{"formula": "(111) face of TiN with a full O adlayer, one-third H-capped, occupying the positions of the missing next N layer", "case": "surface O atom (bonded to 3 Ti; accepting an H bond from N; 0.1 Å below the adsorbate-free surface's top heavy atom) beside reacted trimethyl(pyrrolidino)silane (turned into C7H18NSi (with H from the slab, with no bond to the surface)), areal coverage of 1.08 per square nanometer", "xc": "r²SCAN on r²SCAN+rVV10 geometries", "remark": "an idealized termination; other products may be lower", "Bader charge of O (ground state) [e]": -1.28}
{"formula": "NiAl", "sg": "No. 221", "case": "unsupported 0.72-nm-thick nanosheet with (100) faces, made, 5-atomic-layer slab, Al termination on both surfaces, ordered O overlayer adsorbed on the upper one at a coverage of 6.1 atoms/nm², 300 K, current ∥ [010]", "xc": "r²SCAN", "remark": "not checked against measurements; for the clean film: a slightly lower magnetic state may exist", "ratio to the clean film's ballistic conductance (along the same crystal direction)": 0.689}
{"formula": "interstitial hydrogen in amorphous indium gallium zinc oxide (In:Ga:Zn = 4:2:3)", "case": "structure 4, 168 atoms per cell", "xc": "HISS", "remark": "a learned potential made the glass; not checked against measurements", "transition level below conduction band (+1/-1, between each charge's most stable site, counting only the hydride at -1) [eV]": -0.77, "transition level below conduction band (+1/-1, between each charge's most stable site) [eV]": -0.60}
{"formula": "the reaction Si3H8* + Cl* → SiH3SiH2SiH2* + HCl* on Sc/Si-terminated ScSi(010) (axes c < a < b)", "xc": "harmonic transition-state theory on rev-vdW-DF2", "remark": "this method missed its lab check on barriers; the program warned about an electronic state; freeing the products takes more than this barrier; only an estimate, as no saddle converged; a reactant or product has no intact minimum", "log10 of the forward rate constant in s⁻¹ (200 °C, per site at unit coverages)": -8.5, "log10 of the forward rate constant in s⁻¹ (300 °C, per site at unit coverages)": -4.4, "log10 of the forward rate constant in s⁻¹ (400 °C, per site at unit coverages)": -1.6}